Calculated properties

compound	space group	functional	cell length a [Å]	lattice parameter c [Å]
rhombohedral GaInMg3O6	#160	DFT-PBEsol	3.327	40.63